DFT results

Q: What does rev-vdW-DF2//r²SCAN+rVV10 give for the reaction [C2H3O2]* + Ru(EtCp)(NC4H4) → EtCp* + [C2H3O2]Ru(NC4H4) (Ru(EtCp)(NC4H4) = (ethylcyclopentadienyl)(pyrrolyl)ruthenium) at a full inhibitor layer of acetic acid (bound by AcOH + NH2* → C2H3O2* + NH3; 4.3 per nm²) on amorphous Si3N4 with surface densities of 4.3 NH2 and 4.3 NH per nm² (1.16 nm² surface unit cell) (remark: not checked against measurements; from a constrained structure, not a true saddle; its edge-sharing tetrahedra may be unusually reactive; one patch of a glass that a learned potential made; the slab has a lower form)?
A: The transition-state energy (relative to the separated reactants) is 4.70 eV and the activation barrier (from the adsorbed state) is 5.46 eV.

Q: What does optB88-vdW//r²SCAN+rVV10 give for the reaction C4H10N* + H2 → BuNH2 + H* at a full inhibitor layer of butylamine (bound by BuNH2 → C4H10N* + ½ H2; 6.1 per nm²) on Cu(111) (clean surface) (1.48 nm² surface unit cell) (remark: r2SCAN+rVV10 missed its lab check on layers' densities and losses; a higher saddle may lie on the way; an unconfirmed saddle; the saddle may be that of another motion)?
A: The transition-state energy (relative to the separated reactants) is 0.72 eV and the largest barrier from a minimum on the path itself is 0.26 eV.

Q: What does rev-vdW-DF2//r²SCAN+rVV10 give for the reaction Ru(chd)(CO)3 → Ru(chd)(CO)2* + CO (Ru(chd)(CO)3 = tricarbonyl(1,3-cyclohexadiene)ruthenium) at a full inhibitor layer of acetic acid (bound by AcOH + OH* → C2H3O2* + H2O; 0.7 per nm²) on methylated amorphous SiO2 (a model of SiOCH), with 2.8 Si-CH3 and 1.4 OH per nm² (1.45 nm² cell) (remark: not checked against measurements; an unconfirmed saddle; one patch of a glass that a learned potential made; the slab may have a lower form)?
A: The transition-state energy (relative to the separated reactants) is 1.02 eV, the activation barrier (from the adsorbed state) is 1.52 eV and the shift of the transition-state energy by the inhibitor (inhibited less uninhibited surface, each at its best site) is 0.07 eV.

Task: estimate the r²SCAN on r²SCAN+rVV10 geometries result for the reaction Si-H + NH3 → Si-NH2 + H2 of one molecule with one Si-H bond in hydrogenated amorphous SiC with 42 atomic percent hydrogen (simulated as Si40C44H60) (averaged over 3 representative bonds) (remark: barely checked against measurements; the glass is a bond-switching model; probably about 0.2 eV too low, to judge by coupled cluster on molecules; at some sites a higher saddle may lie on the way).
Answer: transition-state energy (relative to the free gas and the empty glass) 2.28 eV and activation barrier (from the molecule's lowest state beside the bond) 2.17 eV

Task: estimate the ωB97M-V//r²SCAN+rVV10 result for the reaction O-[C4H12NSi]* + Ru(EtCp)2 → O-Ru(EtCp)* + [C4H12NSi]EtCp (Ru(EtCp)2 = bis(ethylcyclopentadienyl)ruthenium) at a full inhibitor layer of bis(dimethylamino)dimethylsilane (bound by SiMe2(NMe2)2 + H* → SiC4H12N* + C2H7N; 1.8 per nm²), less one molecule per cell, on amorphous Al2O3 film surface with an areal OH density of 7.2/nm² (1.11 nm² surface unit cell) (remark: not checked against measurements; a higher saddle may lie on the way; from a constrained structure, not a true saddle; one patch of a glass that a learned potential made; the slab has a lower form).
Answer: transition-state energy (relative to the separated reactants) 3.19 eV and activation barrier (from the adsorbed state) 4.50 eV

Task: estimate the r²SCAN+rVV10 result for the reaction [C2H5O]* + MoCl5 → Cl* + [C2H5O]MoCl4 at a full inhibitor layer of ethanol (bound by EtOH → C2H5O* + ½ H2; 5.7 per nm²) on Ru(0001) (clean surface) (1.57 nm² surface unit cell) (remark: not checked against measurements; a lower path may exist; from a constrained structure, not a true saddle; the products lie above the transition state; the top may be a constrained point on the way into the layer).
Answer: transition-state energy (relative to the separated reactants) -0.97 eV

Q: What does r²SCAN+rVV10 give for the reaction N-H* + MoOF4 → N-MoF4(OH)* on AlN(0001) with three NH2 and one NH3 per four surface Al atoms (1.00 nm² surface unit cell) (remark: this method missed its lab check on barriers; a lower path may exist; other bonds change too; the polar slab has an unscreened field)?
A: The transition-state energy (relative to the separated reactants) is -0.34 eV.

Q: What does rev-vdW-DF2//r²SCAN+rVV10 give for the reaction [C4H10O3P]H* + Hf(NMe2)4 → [C4H10O3P]Hf(NMe2)3* + HNMe2 (Hf(NMe2)4 = tetrakis(dimethylamido)hafnium) at a full inhibitor layer of butylphosphonic acid (bound by BuPO3H2 + OH* → PC4H10O3* + H2O; 3.4 per nm²) on amorphous TiO2 film surface with an areal OH density of 4.1/nm² (1.46 nm² surface unit cell) (remark: not checked against measurements; from a constrained structure, not a true saddle; one patch of a glass that a learned potential made)?
A: The transition-state energy (relative to the separated reactants) is -0.96 eV.